ordered In0.5Al0.5P0.5Sb0.5(11-20) surface in P3m1, #156, 4.2 Å film
functional: mBEEF
remark: doubtful: it includes the strain energy of another functional's geometry
surface energy: 0.38 J/m2

ordered ZrTe0.25Se0.75 in Pmm2, #25
functional: DFT-HSE06
computed band gap: 0.00 eV

CdSnSb2 in I-42d, (110) surface, 9.2 Å film
functional: SCAN+rVV10
remark: doubtful: it includes the strain energy of another functional's geometry
surface energy: 0.55 J/m2

Co3Ru3WTi in P4mm, #99
functional: r2SCAN+rVV10
density of states within about 0.4 eV of the Fermi level: 1.029 states/eV per atom

BiAt in C2/m, Te substituting for Bi (5-fold site), 1 in 12
functional: DFT (LDA)
remark: doubtful: it includes the strain energy of another functional's geometry
substitution energy: 0.90 eV

SnNiAuIn in C2/m, #12
functional: vdW-DF-cx
remark: doubtful: it includes the strain energy of another functional's geometry
energy of formation: -0.13 eV/atom

In2Zn2O5(11-20) surface in R3m, #160, 6.9 Å film
functional: HSEsol+SOC
ionization energy: 6.70 eV

Rh3P2 in C222, #21, substitutional S on the P site (S_{P}), 1 in 12
functional: DFT-r2SCAN
density of states within about 0.4 eV of the Fermi level: 0.479 states/eV per atom

PtCo5Al6 in Cmmm
functional: HISS
density of states within about 0.4 eV of the Fermi level: 0.252 states/eV per atom
spin polarisation near the Fermi level: -18.47 %
largest spin moment on one atom: 1.479 μB

FeScC2 in P4/nmm, #129, substitutional Mo on the Fe site (Mo_{Fe}), 1 in 8
functional: DFT-PBEsol
substitution energy: 1.58 eV

Mo6Ta2Ti in P-31m, #162
functional: DFT-PBEsol
elastic constant C33: 322.1 GPa
elastic constant C44: 109.2 GPa
Poisson's ratio (Hill average): 0.328
longitudinal speed of sound in a polycrystal: 5.663 km/s
transverse speed of sound in a polycrystal: 2.864 km/s
elastic Debye temperature: 381.0 K

ScTiCo2 in P4/mmm
functional: rMS-RPBEl
net moment: 0.29 μB/atom

TiNbMoCo in F-43m
functional: DFT-HSE06
density of states within about 0.4 eV of the Fermi level: 0.400 states/eV per atom

InSnSb in P3m1, (11-20) surface, 8.6 Å film
functional: HISS+SOC
work function: 4.30 eV

Mn2As2O7 in C2/m, (110) surface, 10.4 Å film
functional: DFT-r2SCAN
remark: not the ground state; doubtful: the result may have an error that comes from the set-up or the analysis
largest spin moment on one atom: 4.419 μB

copper germanium telluride in Cm, #8
functional: BEEF-vdW
density of states within about 0.4 eV of the Fermi level: 0.292 states/eV per atom

Ca4Sr2Ba in P3m1, #156
functional: DFT-r2SCAN
lattice constant a: 4.102 Å
lattice constant c: 23.84 Å

Ni2Gd2Mg3 in Cmmm, #65
functional: DFT-r2SCAN
density of states within about 0.2 eV of the Fermi level: 0.580 states/eV per atom
spin polarisation near the Fermi level: 11.34 %
largest spin moment on one atom: 6.890 μB

FeLi2Br4 in Cmmm, #65
functional: LAK
largest spin moment on one atom: 3.599 μB

Ba2LaRuS2O4 in I4/mmm
functional: DFT-r2SCAN
remark: not the ground state
volume: 19.5 Å³/atom

PdHf2P2(11-20) surface in P63/mmc, #194, 7.8 Å film
functional: DFT-HSE06
work function: 4.26 eV

Ba2SiO2S2 in P21/m, #11, substitutional As on the S site (As_{S}) (5-fold site), 1 in 8
functional: DFT-HSE06
substitution energy: 3.11 eV

A15 AuNb3, substitutional Mn on the Nb site (Mn_{Nb}), 1 in 24
functional: DFT-HSE06
density of states within about 0.4 eV of the Fermi level: 0.753 states/eV per atom
spin polarisation near the Fermi level: 14.64 %
net spin moment of the cell: 10.92 μB
largest spin moment on one atom: 4.202 μB

PtRh3 in Pm-3m, #221, neutral Rh monovacancy (V_{Rh}), 32-atom cell, Pt-rich
functional: DFT-PBEsol
defect formation energy: 1.64 eV